Calculated properties

| compound | symmetry | case | functional | remark | Q with thermal equilibrium vacancies (Nb-rich limit) [eV] | Q with thermal equilibrium vacancies (Si-rich limit) [eV] |
|---|---|---|---|---|---|---|
| Nb1 Si2 | P6_222, hexagonal | vacancy-mediated niobium self-diffusion, self-diffusion, rich limits set by the pure elements or spontaneous vacancies, ignoring other compounds | PBEsol on r²SCAN geometries | the same calculation in r2SCAN missed its lab check; an upper bound; diffusion in real samples may be far faster | 8.62 | 6.64 |